DFT results

Within HSE06 on r²SCAN geometries, a Zn atom (bonded to 4 O; 3.97 Å from the defect) at interstitial H (charge -1; as a hydroxyl; nearest metals Zn at 2.5 Å, Ga at 2.8 Å, In at 2.9 Å, Zn at 3.0 Å and Ga at 3.1 Å) in InGaZnO4 (amorphous, quench rate = 270 K/ps) (remark: such values missed their lab check; a learned potential made the glass; metals trap two of the electrons, and in HSE06 such forms are almost never as stable as charge +1; includes a lasting rearrangement of the glass) is found to have a C_Q (e²qQ/h) of ⁶⁷Zn of 20.7 MHz.